Calculated properties

Calculations on the (11$\bar{1}$) facet of C$_{8}$H$_{8}$Br$_{2}$CoN$_{2}$S$_{2}$ in C2/c (top layer H, then H and C, from the bulk band edges) with r2SCAN+rVV10 yield an electron affinity (EA) of 4.35 eV.